DFT results

molybdenum
functional: r2SCAN
bulk modulus: 274 GPa
measured: bulk modulus = 261.2 GPa

Mn5Ni4Pt (space group P4/mmm)
functional: SevenNet-0 (machine-learned potential)
bulk modulus: 160 GPa

Ge9Si (space group R3m)
functional: SevenNet-0 (machine-learned potential)
bulk modulus: 49 GPa

Al2N2Sc3Ta3 (space group Amm2)
functional: MACE-MPA-0 (machine-learned potential)
bulk modulus: 113 GPa

sulphur (space group P3121)
functional: PBEsol
remark: doubtful
bulk modulus: 12 GPa
measured: S (orthorhombic, Fddd): bulk modulus = 7.7 GPa

AsGa5Sb4 (space group R3m)
functional: PET-MAD-S 1.6 (machine-learned potential)
bulk modulus: 52 GPa

CoHfNa2O4 (space group C2/m)
functional: PET-OMat-S (machine-learned potential)
bulk modulus: 101 GPa

Sr2PbHfO6 (space group Fm-3m)
functional: MACE-MPA-0 (machine-learned potential)
bulk modulus: 144 GPa

zirconium silicon telluride (space group P4/nmm), fixed ZrSiSe cell
functional: PBEsol
bulk modulus: 174 GPa

nickel
functional: LDA
bulk modulus: 259 GPa
measured: bulk modulus = 186 GPa (fcc)

boron antimonide (space group F-43m)
functional: MACE-MPA-0 (machine-learned potential)
bulk modulus: 139 GPa

AuB3O6 (space group C2)
functional: MACE-MPA-0 (machine-learned potential)
bulk modulus: 68 GPa